[r2SCAN+rVV10] CsCdIBr₂ [P4/mmm]: calculated bandgap energy = 0.9 eV
[HSE06] Li₇NbO₄F₄ [Fmm2]: magnetic moment = 0.0 Bohr magnetons per atom
[r2SCAN+D4] Y₂O₂(CO₃) [Cmcm]: magnetic moment = 0.0 Bohr magnetons per atom
[r2SCAN] Cd₂B₅O₉At·H₂O [P1]: mean atomic volume = 11 Å3/atom